Calculated properties

Within r2SCAN+D3(BJ), ReMo3SSe7 in Pm is found to have a calculated density of 7.296 g/cm^3, an average nearest-neighbor distance ⟨dNN⟩ of 2.481 Å, an a of 5.715 Å, a length of lattice vector b of 3.273 Å, a unit-cell edge length c of 12.88 Å and a cell angle beta (conventional cell) of 90.09 degrees. Within PBEsol+D3, tetragonal silver aluminum gallium sulfide (Ag₂AlGaS₄) in I4̄, no. 82 is found to have a hole effective mass mh* harmonically averaged over directions of 0.595 m0.